Computed values

DFT (LDA) run on Sc/V co-substituted Pca2₁ ZrO2 (Sc on 9.38% of cation sites, V on 9.38% of cation sites), stress-free, one quasi-random Zr26Sc3V3O64 cell (remark: not checked against measurements) finished: average high-frequency dielectric constant ε∞ = 5.84